Calculated properties

## VMnO4 [Pmn2_1]
MACE-MPA-0 (machine-learned potential) results
remark: without LO-TO splitting
highest phonon wavenumber at q = 0 (without LO–TO splitting): 552 1/cm

## NiTiGeSi [Pmn2_1]
SevenNet-0 (machine-learned potential) results
remark: without LO-TO splitting
highest phonon wavenumber at q = 0 (without LO–TO splitting): 342 1/cm

## ordered InP0.5Sb0.5 [R3m]
DFT (LDA) results
remark: without LO-TO splitting
highest phonon wavenumber at q = 0 (without LO–TO splitting): 303 1/cm

## ordered Ge0.5Si0.5CrTe3 [R3]
MACE-MPA-0+D3(BJ) (machine-learned potential) results
remark: without LO-TO splitting
highest phonon wavenumber at q = 0 (without LO–TO splitting): 400 1/cm

## MoNb2N3 [Cmcm]
DFT (LDA) results
remark: without LO-TO splitting
highest phonon wavenumber at q = 0 (without LO–TO splitting): 670 1/cm

## NiCu2Al [P3m1]
EAM (force field) results
remark: without LO-TO splitting
highest phonon wavenumber at q = 0 (without LO–TO splitting): 299 1/cm

## Sn3MgO4 [I4mm]
rev-vdW-DF2 results
remark: without LO-TO splitting
highest phonon wavenumber at q = 0 (without LO–TO splitting): 562 1/cm

## Ga3Al2AsSb4 [Cm]
DFT (PBEsol) results
remark: without LO-TO splitting
highest phonon wavenumber at q = 0 (without LO–TO splitting): 321 1/cm

## ordered In0.6Al0.4P0.6As0.4 [R3m]
DFT (PBE) results
remark: without LO-TO splitting
highest phonon wavenumber at q = 0 (without LO–TO splitting): 419 1/cm

## TiSi3C4 [P3m1]
PET-OMAD-S+D3(BJ) (machine-learned potential) results
remark: without LO-TO splitting
highest phonon wavenumber at q = 0 (without LO–TO splitting): 873 1/cm

## ZnCrTe2 [R-3m]
PET-OMat-S (machine-learned potential) results
remark: not the ground state; without LO-TO splitting
highest phonon wavenumber at q = 0 (without LO–TO splitting): 196 1/cm

## Sn3ZrS8 [P2/m]
MACE-MPA-0+D3(BJ) (machine-learned potential) results
remark: without LO-TO splitting
highest phonon wavenumber at q = 0 (without LO–TO splitting): 324 1/cm

## Ti3CN2 [P-3m1]
DFT (PBE) results
remark: without LO-TO splitting
highest phonon wavenumber at q = 0 (without LO–TO splitting): 642 1/cm

## Ni4Mn [I4/mmm]
PET-OMat-S (machine-learned potential) results
remark: without LO-TO splitting
highest phonon wavenumber at q = 0 (without LO–TO splitting): 282 1/cm

## AgCoSb2 [P-3m1]
DFT (LDA) results
remark: without LO-TO splitting
highest phonon wavenumber at q = 0 (without LO–TO splitting): 213 1/cm

## AuInTe2 [P3m1]
DFT (PBEsol) results
remark: without LO-TO splitting
highest phonon wavenumber at q = 0 (without LO–TO splitting): 171 1/cm

## BiSbSe2I2 [Pmc2_1]
PET-OMAD-S+D3(BJ) (machine-learned potential) results
remark: without LO-TO splitting
highest phonon wavenumber at q = 0 (without LO–TO splitting): 200 1/cm

## Fe3Sn [Fm-3m]
DFT (PBEsol) results
remark: without LO-TO splitting
highest phonon wavenumber at q = 0 (without LO–TO splitting): 256 1/cm

## Al3Ag2Ni [P4/mmm]
PET-OMat-S (machine-learned potential) results
remark: without LO-TO splitting
highest phonon wavenumber at q = 0 (without LO–TO splitting): 309 1/cm

## Cd2Zn3S3Se2 [R3m]
PET-OMat-S (machine-learned potential) results
remark: without LO-TO splitting
highest phonon wavenumber at q = 0 (without LO–TO splitting): 315 1/cm

## ordered Ga1.5Al1.5As1.5Sb0.5Bi [Cm]
DFT (PBE) results
remark: without LO-TO splitting
highest phonon wavenumber at q = 0 (without LO–TO splitting): 301 1/cm

## Ta2NbGe4Si2 [C222]
PET-OMat-S (machine-learned potential) results
remark: without LO-TO splitting
highest phonon wavenumber at q = 0 (without LO–TO splitting): 363 1/cm

## ordered Zr0.6Ti0.4N [C2/m]
SevenNet-0 (machine-learned potential) results
remark: without LO-TO splitting
highest phonon wavenumber at q = 0 (without LO–TO splitting): 503 1/cm

## AgAu6 [C2/m]
DFT (PBEsol) results
remark: without LO-TO splitting
highest phonon wavenumber at q = 0 (without LO–TO splitting): 149 1/cm